Calculated properties

Calculations on epitaxial SrF$_2$ on Si(111) with r2SCAN with dielectric-dependent hybrid r2SCAN band edges (remark: doubtful; this method failed its lab check) yield a barrier from the valence band of Si to the conduction band of SrF$_2$ of 3.11 eV.